Simulation summary

With r2SCAN, we obtain for Ir6Ru5Co (space group Immm, no. 71) a states at the Fermi level of 0.88 per eV per atom.

Calculations on Ta4WC5 (space group R-3m) with r2SCAN yield a states at the Fermi level of 0.35 per eV per atom.

Calculations on ZnCuMg14 (space group P-6m2, no. 187) with r2SCAN yield a states at the Fermi level of 0.35 per eV per atom.

Calculations on AgCu3Ca4 (space group Pmm2, no. 25) with r2SCAN yield a states at the Fermi level of 0.53 per eV per atom.

Calculations on Mo5WTa4 (space group P4/mmm, no. 123) with r2SCAN yield a states at the Fermi level of 0.47 per eV per atom.

Calculations on YbAu3Ga7 (space group R-3c) with r2SCAN yield a states at the Fermi level of 0.47 per eV per atom.

Calculations on Zn6Sr5 (space group Cmmm, no. 65) with r2SCAN yield a states at the Fermi level of 0.84 per eV per atom.

With r2SCAN, we obtain for Zn2RhY (space group Cmcm, no. 63) a states at the Fermi level of 0.53 per eV per atom.

Calculations on In5AgY (space group P4/mmm, no. 123) with r2SCAN yield a states at the Fermi level of 0.39 per eV per atom.

With r2SCAN, we obtain for Co6Y12Ge (space group Im-3, no. 204) a states at the Fermi level of 0.50 per eV per atom.

Calculations on Ga3PdV12 (space group Pmmm, no. 47) with r2SCAN yield a states at the Fermi level of 1.05 per eV per atom.

With r2SCAN, we obtain for Rh4RuY5 (space group P4/mmm, no. 123) a states at the Fermi level of 0.36 per eV per atom.

Calculations on AlPtZr (space group P-62m, no. 189) with r2SCAN yield a states at the Fermi level of 0.65 per eV per atom.

Calculations on ZrCaAs (space group P4/nmm, no. 129) with r2SCAN yield a states at the Fermi level of 0.24 per eV per atom.

Calculations on Pb3Zr5 (space group P6_3/mcm, no. 193) with r2SCAN yield a states at the Fermi level of 0.55 per eV per atom.

Calculations on ZnAg4 (space group I4/m, no. 87) with r2SCAN yield a states at the Fermi level of 0.26 per eV per atom.

Calculations on Zn3Cu2Ti (space group P4/mmm, no. 123) with r2SCAN yield a states at the Fermi level of 0.32 per eV per atom.

Calculations on Zr3N2 (space group Immm) with r2SCAN yield a states at the Fermi level of 0.39 per eV per atom.

Calculations on Ag2PtMg (space group P4/mmm, no. 123) with r2SCAN yield a states at the Fermi level of 0.24 per eV per atom.

Calculations on Zn2SrBa2 (space group P4/mbm, no. 127) with r2SCAN yield a states at the Fermi level of 0.69 per eV per atom.

Calculations on Sn2Zn2Ca (space group P2_1/m, no. 11) with r2SCAN yield a states at the Fermi level of 0.15 per eV per atom.

Calculations on Ir2Zn6Ga (space group C2/m) with r2SCAN yield a states at the Fermi level of 0.30 per eV per atom.

Calculations on NiCoNb4 (space group P4/mcc, no. 124) with r2SCAN yield a states at the Fermi level of 1.03 per eV per atom.

With r2SCAN+U, we obtain for YPu2F8 (space group C2/m) a states at the Fermi level of 0.64 per eV per atom.

Calculations on CuNiAsS2 (space group Cmc21) with r2SCAN yield a states at the Fermi level of 0.40 per eV per atom.

Calculations on InAu2BaSe4 (space group I222, no. 23) with r2SCAN+rVV10 yield a states at the Fermi level of 0.30 per eV per atom.

Calculations on Ni2ScB4 (space group Immm, no. 71) with r2SCAN yield a states at the Fermi level of 0.50 per eV per atom.

With r2SCAN, we obtain for Ga3Zn5Y2 (space group Ibam, no. 72) a states at the Fermi level of 0.31 per eV per atom.

With r2SCAN, we obtain for RhPtO4 (space group P2/m, no. 10) a states at the Fermi level of 0.37 per eV per atom.

With r2SCAN, we obtain for Ga6AgY (space group P4/mmm, no. 123) a states at the Fermi level of 0.17 per eV per atom.

Calculations on Rh6Ce2P (space group Fm-3m, no. 225) with r2SCAN yield a states at the Fermi level of 0.66 per eV per atom.

With r2SCAN, we obtain for Sc4Pt2ZnGa (space group R-3m) a states at the Fermi level of 0.44 per eV per atom.